Calculated properties

Q: What does ωB97M-V//r²SCAN+rVV10 give for the reaction Al* + 3 F* + 3 NH3(g) → Al vacancy + Al(NH2)3(g) + 3 HF(g) at a top Al atom (originally bonded to 5 F) on α-AlF3(01-12) at the pentacoordinated surface site (periodic surface cell, 1.92 nm² in area) (remark: r2SCAN+rVV10 missed its lab check on which materials etch)?
A: The net reaction energy per atom removed is 8.40 eV.